First-principles data

r2SCAN+U run on K2ZnV2O7 (space group C2/c, No. 15), (010) facet finished: ionization energy = 5.5 eV
r2SCAN meta-GGA run on stannite copper cadmium germanium selenide, (001) facet finished: ionization energy = 5.0 eV
r2SCAN+rVV10 run on MgTe (space group P63/mmc), (11-28) surface finished: ionization energy = 5.2 eV
r2SCAN+rVV10 run on cinnabar mercuric telluride (space group P3121, No. 152), (10-10) facet finished: ionization energy = 5.1 eV; vs experiment: HgTe (F-43m): ionisation energy 5.5 eV (photoelectric threshold)